{"compound": "hexagonal CsMnF3", "space_group": "P63/mmc", "method": "r²SCAN+U", "Néel temperature TN [K]": 42, "molecular-field ordering temperature [K]": 69, "Curie–Weiss temperature [K]": -70, "spin wave (SW) bandwidth WSW [meV]": 9.3, "highest magnon speed [km s⁻¹]": 1.9, "slowest magnon speed [km s⁻¹]": 1.4, "experimental value": "Néel temperature 53.06 K (heat capacity), Curie-Weiss temperature -91 K"}
{"compound": "GaMn4GeC2", "space_group": "P-6m2, no. 187", "method": "r²SCAN", "average imaginary part of the interband relative permittivity (800–2500 nm)": 33}
{"compound": "Mg2IrAg", "space_group": "Fm-3m", "method": "r²SCAN", "λ at the reflectance dip [nm]": 420, "dip reflectance [%]": 50}
{"compound": "CuLi3Na2O4", "space_group": "C2/m, no. 12", "method": "r²SCAN", "energy above the hull (EAH) [meV/atom]": 43, "cohesive energy per atom [eV/atom]": 3.75, "density ρ [g/cc]": 2.96}
{"compound": "Ru2AlGe", "space_group": "Pmma", "method": "r²SCAN", "orbital-resolved DOS at EF for Ru 4d (eV⁻¹ per Ru atom)": 0.79, "orbital-resolved DOS at EF for Al 3p (eV⁻¹ per Al atom)": 0.11, "orbital-resolved DOS at EF for Ge 4s (eV⁻¹ per Ge atom)": 0.055, "orbital-resolved DOS at EF for Ge 4p (eV⁻¹ per Ge atom)": 0.11}
{"compound": "Np2RbCs2O7", "space_group": "P-1, no. 2", "method": "r²SCAN+U", "nearest-neighbour Np–O distance [Å]": 1.90, "nearest-neighbour Rb–O distance [Å]": 3.04, "nearest-neighbour Cs–O distance [Å]": 3.10}
{"compound": "RbLaUS4", "space_group": "Imma", "method": "r²SCAN+rVV10", "conduction-band effective mass along a [mₑ]": 4.2, "effective electron mass in the c direction [mₑ]": 4.7, "electron effective mass me* along the b direction [mₑ]": 8.7}
{"compound": "Mo3Fe2O8", "space_group": "Cmc21, no. 36", "method": "r²SCAN+U", "average electron effective mass [mₑ]": 11.00}
{"compound": "MnCdRbBr5", "space_group": "C2/c, no. 15", "method": "r²SCAN+U+rVV10", "magnetic moment [Bohr magnetons per atom]": 0.0}
{"compound": "C14H26N4", "space_group": "P-1, no. 2", "method": "r²SCAN+rVV10", "conduction-band effective mass along a [mₑ]": 1.8, "conduction-band effective mass 5° off the ac-plane normal [mₑ]": 6.0}
{"compound": "Tb3NTe3", "space_group": "P21/c, no. 14", "method": "r²SCAN+rVV10", "average Bader charge of Tb [e]": 1.82, "average Bader charge of N [e]": -1.78, "average Bader charge of Te [e]": -1.23}
{"compound": "WCo5", "space_group": "P-62m", "method": "r²SCAN", "unscreened Drude ħω_p [eV]": 3.99, "smallest principal Drude plasma energy ħω_p [eV]": 3.80, "first (lowest) plasmon energy [eV]": 15.51, "solar absorptance at zero transmittance [%]": 37, "visible light transmittance of a 10 nm film [%]": 13, "hyperbolic spectral bandwidth Δ(ħω) [eV]": 0.00}
{"compound": "Sm2CeCs2S6", "space_group": "C2/m, no. 12", "method": "r²SCAN+rVV10", "remark": "4f levels left out", "calculated bandgap [eV]": 1.4}
{"compound": "Gd2CuPo2O14S2", "space_group": "P-1, no. 2", "method": "r²SCAN+U", "number of electrons in occupied 5d states per Gd atom": 1.1, "Gd 5d-band center vs. VBM (occupied states) [eV]": -3.56, "number of electrons in occupied 4f states per Gd atom": 7.1, "Gd 4f-band center vs. VBM (occupied states) [eV]": -2.97, "number of electrons in occupied 3d states per Cu atom": 9.2, "Cu 3d-band center vs. VBM (occupied states) [eV]": -3.09}
{"compound": "Mg2SrNaF7", "space_group": "Imma, no. 74", "method": "r²SCAN", "EFG tensor eigenvalue Vzz for Na [×10²¹ V/m²]": -1.91, "EFG asymmetry (Na)": 0.19, "modulus of the sodium nuclear quadrupole coupling e²Qq/h [MHz]": 4.80, "highest NQR transition frequency for Na [MHz]": 2.41, "EFG tensor eigenvalue Vzz for Sr [×10²¹ V/m²]": -5.69, "EFG asymmetry (Sr)": 0.46}
{"compound": "Li2GeBr4", "space_group": "Fdd2", "method": "r²SCAN+rVV10", "mean Bader atomic volume of lithium [Å^3]": 4.0, "mean Bader atomic volume of germanium [Å^3]": 17.4, "mean Bader atomic volume of bromine [Å^3]": 37.2}